Compound & Space group & Case & Theory & Remark & Result \\
\hline
SrMg$_{5}$Sb$_{4}$ & #164 & electrons & HSE06 + SOC & - & thermopower S with 1e+18 carriers/cm³ at 300 K -514 uV/K; thermopower S with 1e+19 carriers/cm³ at 300 K -317 uV/K; thermopower S with 1e+20 carriers/cm³ at 300 K -132 uV/K; thermopower S with 1e+21 carriers/cm³ at 300 K -17 uV/K \\
Y$_{4}$TiO$_{4}$Se$_{4}$ & #12 & holes & HSE06 + SOC & - & thermopower S with 1e+18 carriers/cm³ at 300 K 544 uV/K; thermopower S with 1e+19 carriers/cm³ at 300 K 347 uV/K; thermopower S with 1e+20 carriers/cm³ at 300 K 162 uV/K; thermopower S with 1e+21 carriers/cm³ at 300 K 66 uV/K \\
chalcopyrite CaGeN$_{2}$ & - & holes & HSE06 + SOC & - & thermopower S with 1e+18 carriers/cm³ at 300 K 495 uV/K; thermopower S with 1e+19 carriers/cm³ at 300 K 300 uV/K; thermopower S with 1e+20 carriers/cm³ at 300 K 126 uV/K; thermopower S with 1e+21 carriers/cm³ at 300 K 44 uV/K \\
rooseveltite (bismuth orthoarsenate) & - & electrons & r²SCAN + SOC & - & thermopower S with 1e+18 carriers/cm³ at 300 K -570 uV/K; thermopower S with 1e+19 carriers/cm³ at 300 K -373 uV/K; thermopower S with 1e+20 carriers/cm³ at 300 K -190 uV/K; thermopower S with 1e+21 carriers/cm³ at 300 K -61 uV/K \\
tetragonal Zr2Pd2AlBi & I-42d & n-type carriers & r²SCAN + SOC & The undoped crystal's own electrons and holes change the coefficient by 10 μV/K or more up to 10¹⁸ per cm³ at 600 K and up to 10¹⁹ at 900 K, and the second set's often at heavier doping and lower temperature too. Those values hang on the gap, and on giving electrons and holes the same relaxation time. HSE06 gives these bands a gap of 0.68 eV & thermopower S with 1e+18 carriers/cm³ at 300 K -509 uV/K; thermopower S with 1e+19 carriers/cm³ at 300 K -317 uV/K; thermopower S with 1e+20 carriers/cm³ at 300 K -164 uV/K; thermopower S with 1e+21 carriers/cm³ at 300 K -47 uV/K \\
Ba$_{2}$PN$_{3}$ & #2 & holes & r²SCAN + SOC & - & thermopower S with 1e+18 carriers/cm³ at 300 K 685 uV/K; thermopower S with 1e+19 carriers/cm³ at 300 K 487 uV/K; thermopower S with 1e+20 carriers/cm³ at 300 K 293 uV/K; thermopower S with 1e+21 carriers/cm³ at 300 K 122 uV/K \\
LiLa4AuO8 & Cmmm & electrons & r²SCAN + SOC & - & thermopower S with 1e+18 carriers/cm³ at 300 K -602 uV/K; thermopower S with 1e+19 carriers/cm³ at 300 K -403 uV/K; thermopower S with 1e+20 carriers/cm³ at 300 K -206 uV/K; thermopower S with 1e+21 carriers/cm³ at 300 K -41 uV/K \\
double half-Heusler Ti$_{2}$Ni$_{2}$InSb & - & electrons & r²SCAN + SOC & The undoped crystal's own electrons and holes change the coefficient by 10 μV/K or more up to 10¹⁹ per cm³ at 600 K and up to 10²⁰ at 900 K, and the second set's often at heavier doping and lower temperature too. Those values hang on the gap, and on giving electrons and holes the same relaxation time. HSE06 gives these bands a gap of 0.60 eV & thermopower S with 1e+18 carriers/cm³ at 300 K -603 uV/K; thermopower S with 1e+19 carriers/cm³ at 300 K -406 uV/K; thermopower S with 1e+20 carriers/cm³ at 300 K -214 uV/K; thermopower S with 1e+21 carriers/cm³ at 300 K -63 uV/K \\
MgB$_{2}$C$_{2}$ & #58 & electrons & HSE06 + SOC & - & thermopower S with 1e+18 carriers/cm³ at 300 K -564 uV/K; thermopower S with 1e+19 carriers/cm³ at 300 K -368 uV/K; thermopower S with 1e+20 carriers/cm³ at 300 K -184 uV/K; thermopower S with 1e+21 carriers/cm³ at 300 K -70 uV/K \\
Au$_{4}$SnP$_{10}$ & #160 & electrons & HSE06 + SOC & - & thermopower S with 1e+18 carriers/cm³ at 300 K 1 uV/K; thermopower S with 1e+19 carriers/cm³ at 300 K -3 uV/K; thermopower S with 1e+20 carriers/cm³ at 300 K -26 uV/K \\
bixbyite In2O3 & Ia-3 & electrons & r²SCAN + SOC & - & thermopower S with 1e+18 carriers/cm³ at 300 K -291 uV/K; thermopower S with 1e+19 carriers/cm³ at 300 K -119 uV/K; thermopower S with 1e+20 carriers/cm³ at 300 K -31 uV/K \\
Cu2ZnGeTe3S & Cm & holes & HSE06 + SOC & - & thermopower S with 1e+18 carriers/cm³ at 300 K 377 uV/K; thermopower S with 1e+19 carriers/cm³ at 300 K 198 uV/K; thermopower S with 1e+20 carriers/cm³ at 300 K 80 uV/K; thermopower S with 1e+21 carriers/cm³ at 300 K 48 uV/K \\